{"formula": "LaAlSe₂", "sg": "Pmn2₁", "xc": "DFT (PBEsol)", "incompressibility [GPa]": 63}
{"formula": "CaBi₂O₄", "sg": "R3̄m", "case": "using the SrBi₂O₄ cell parameters", "xc": "rVV10", "remark": "without LO-TO splitting", "highest phonon wavenumber at q = 0 (without LO–TO splitting) [cm-1]": 632}
{"formula": "In2GaAlSb3As", "sg": "P1", "case": "-1% biaxial strain in the (001) plane", "xc": "DFT (r2SCAN)", "remark": "without LO-TO splitting", "highest phonon wavenumber at q = 0 (without LO–TO splitting) [cm-1]": 332}
{"formula": "TiWAl", "sg": "Fmm2", "xc": "hybrid DFT (HSE06)", "theoretical bandgap [eV]": 0.00}
{"formula": "Li₇TaO₆", "sg": "R3", "case": "(112̄0)-plane biaxial strain: -0.75%", "xc": "hybrid DFT (HSE06)", "theoretical lowest direct band-gap energy E_dir [eV]": 6.360}
{"formula": "BaAgInGa2", "sg": "Imm2", "xc": "MACE-MPA-0 (machine-learned potential)", "lowest ω_opt(Γ) (< 0 if imaginary) [cm-1]": 55.45}
{"formula": "MnAl", "sg": "P4/mmm", "case": "at 10 GPa", "xc": "MACE-MPA-0 (machine-learned potential)", "volume per atom [Å³ per atom]": 12.1}
{"formula": "Ca₂PtP", "sg": "Amm2", "xc": "DFT (PBEsol)", "formation energy per atom [eV per atom]": -0.99}